amorphous In-Zn-O with In:Zn = 1:1, Zn atom (bonded to 4 O; 3.58 Å from the defect) at an O vacancy (charge +2; the missing O was bonded to 2 In and 2 Zn; nearest metals In at 2.1 Å, In at 2.2 Å, Zn at 2.4 Å, Zn at 2.7 Å and Zn at 3.3 Å) by r2SCAN (remark: not checked against measurements; a learned potential made the glass; without the cell's charged background, about 0.2 eV higher per unit of positive charge; with the core hole its sign may differ) -> initial-state zinc 1s core-electron binding energy minus its mean value in the film without defects 0.09 eV, defect-induced initial-state shift in the Zn 1s binding energy of the same atom 0.11 eV
reactant complex of the gas-phase ligand exchange Cu(iPr-amd) + SiH(CH3)3 → CuH + Si(CH3)3(N(C(CH3)(NCH(CH3)2))(CH(CH3)2)), singlet; iPr-amd: N,N'-diisopropylacetamidinate by r2SCAN-D4//ωB97X-D3(BJ) (remark: not checked against measurements) -> H_rel (298 K, separated reactants as zero) -131.6 kJ/mol